Computed values

We ran GGA-PBEsol on the (010) surface of PdNiGeSi (Pmc21) (11.8 Å film) and found that its surface energy is 1.85 J/m2. When the (010) face of monoclinic lanthanum niobate (11.4 Å thin film) is calculated with GGA-PBE (remark: doubtful: it includes the strain energy of another functional's geometry), the surface energy is 0.91 J/m2. We ran PBEsol+U on the (112̄0) face of PdCoO₂ delafossite (4.3 Å thin film) (remark: doubtful: it includes the strain energy of another functional's geometry) and found that its surface energy is 1.89 J/m2. When the (010) face of PtNiCu₂ (C2/m) (5.3 Å thin film) is calculated with EAM (force field), the surface energy is 2.36 J/m2. When the (110) face of Zr₂PdZn (P4/mmm) (7.1 Å thin film) is calculated with GGA-PBE (remark: doubtful: it includes the strain energy of another functional's geometry), the surface energy is 1.56 J/m2. We ran GGA-PBEsol on the (112̄0) face of GaBNSb (P3m1) (5.2 Å thin film) and found that its surface energy is 0.40 J/m2. We ran PBE+U on the (001) face of rutile vanadium dioxide (P4₂/mnm) (7.0 Å thin film) (remark: doubtful: it includes the strain energy of another functional's geometry) and found that its surface energy is 1.07 J/m2. We ran GGA-PBE on the (010) face of Ga₅P₄As (Cm) (3.9 Å thin film) and found that its surface energy is 0.54 J/m2.